Simulation summary

- Sc6TeSe4 (space group C2/m): DFT (PBEsol) volume 21.4 Å³ per atom
- Ge2MgO7Ti (space group C2, monoclinic): DFT (PBEsol) computed band gap 3.41 eV
- CoPbRh2 (space group I4/mmm, tetragonal): PBEsol+SOC net magnetic moment 0.55 μB per atom
- AgNi3Pt2 (space group Cm, monoclinic): DFT (PBEsol) formation energy 0.09 eV per atom
- CIn2Ti6 (space group Fm-3m, cubic): MACE-MPA-0 (machine-learned potential) volume 16.5 Å³ per atom
- Li7Nb12O24 (space group P-1, triclinic): MACE-MPA-0 (machine-learned potential) formation energy -2.48 eV per atom
- copper aluminium ditelluride (CuAlTe2) (space group P42/m, tetragonal): DFT (PBEsol) static dielectric constant 10.1
- chalcopyrite BCuSe2 (space group I-42d, tetragonal), biaxially strained by +0.5% in the (100) plane: DFT (PBEsol) hole mass (harmonic mean over directions) 0.335 m_e, median energy of the optical transitions 4.463 eV, energy relative to the unstrained cell 0.353 meV/atom, mean in-plane stress, positive in tension 0.714 GPa
- lithium iodate (LiIO3) (space group P63, hexagonal), +1% uniaxial strain parallel to [0001]: DFT (PBEsol) static dielectric constant 8.8 [experimental value: unstrained LiIO3 (P63): static permittivity = 6.6 (for longitudinal-wave transducer element)]
- Co3Fe7 (space group P3m1, trigonal): vdW-DF2 density of states within about 0.2 eV of the Fermi level 1.427 states/eV per atom, spin polarisation near the Fermi level -55.00 %, largest spin moment on one atom 2.497 μB
- BGaSb2Si4 (space group I-4, tetragonal): PET-MAD-S 1.6 (machine-learned potential) (remark: without LO-TO splitting) highest zone-center phonon frequency 703 cm⁻¹
- BeCd3Mg2Se6 (space group P3m1, trigonal): GLLB-SC mean electron effective mass 0.18 electron masses
- Mg3MnO4 (space group Pmmm), +1.6% biaxial strain in the (010) plane, other dimensions held: r2SCAN meta-GGA net magnetic moment 0.00 μB per atom
- Ti2IrGe2 (space group P4/mbm): r2SCAN meta-GGA formation energy -0.70 eV per atom
- STeW (space group P2/m, monoclinic): r2SCAN+rVV10 mean distance from the W site to its first shell of neighbours 2.421 Å
- Cd3Zn5Te8 (space group R3m): BEEF-vdW (remark: doubtful: it includes the strain energy of another functional's geometry) formation energy -0.44 eV per atom
- Ir3Co (space group C2/m), spins 120° spiral: DFT-LDA net magnetic moment 0.00 μB per atom
- AgAlCdTe3 (space group Cm, monoclinic): PET-MAD-S 1.6 (machine-learned potential) volume 32.2 Å³ per atom
- Al6AsN4P (space group P3m1, trigonal), at the lattice parameters of Ga6N4PAs: DFT (PBEsol) elastic constant C33 194.5 GPa, elastic constant C44 48.25 GPa, Poisson's ratio (Hill average) 0.276, longitudinal speed of sound in a polycrystal 7.441 km/s, transverse speed of sound in a polycrystal 4.142 km/s, elastic Debye temperature 565.9 K
- C2H6N4Se2 (space group P21/c, monoclinic), at 4.5 GPa: DFT-LDA computed band gap 1.00 eV
- K2NiF4-type calcium orthosilicate (space group I4/mmm, tetragonal): DFT-LDA shear modulus (Hill average) 119.8 GPa, Young's modulus (Hill average) 295.2 GPa, elastic constant C11 316.8 GPa, elastic constant C12 101.3 GPa, elastic constant C13 117.2 GPa [experimental value: Ca2SiO4 (phase not stated): Young's modulus = 140 GPa]
- CsO4Rb2Re (space group I-4, tetragonal): DFT (PBEsol) bulk modulus 29 GPa
- CdS2Zn (space group P3m1, trigonal), biaxially strained by -2% in the (0001) plane: DFT (PBEsol) strain normal to the (0001) plane 1.479 %
- Pd5V (space group Cmmm, orthorhombic), biaxially strained by -2.4% in the (100) plane: r2SCAN meta-GGA longest distance from V to its first shell of neighbours 2.763 Å, strain normal to the (100) plane 3.161 %
- AlF5Na2 (space group Immm, orthorhombic): DFT (PBEsol) formation energy -3.22 eV per atom
- Cu2FeGa (space group P4/mmm, tetragonal), at the lattice parameters of FeNi2Ga: HSE06 hybrid DFT density of states within about 0.2 eV of the Fermi level 0.387 states/eV per atom, spin polarisation near the Fermi level -39.60 %, largest spin moment on one atom 2.970 μB
- Co2NiPt (space group Pmmm, orthorhombic): DFT-LDA (remark: without LO-TO splitting) highest zone-center phonon frequency 264 cm⁻¹
- CuBi (space group Pmma): HSE06+D3(BJ) density of states within about 0.2 eV of the Fermi level 0.239 states/eV per atom
- NbMo3Se6Te2 (space group P3m1): TM density of states within about 0.4 eV of the Fermi level 0.285 states/eV per atom
- Ga3AlBSb5 (space group R3m): HSE06 hybrid DFT volume 26.8 Å³ per atom
- MgCd4S3Te2 (space group R3m), +3% uniaxial strain along [0001], other dimensions held: r2SCAN meta-GGA energy relative to the unstrained cell 5.982 meV/atom, uniaxial stress, positive in tension 2.396 GPa
- Br4Xe (space group I4/m, tetragonal), at 4 GPa: rVV10 bulk modulus 37 GPa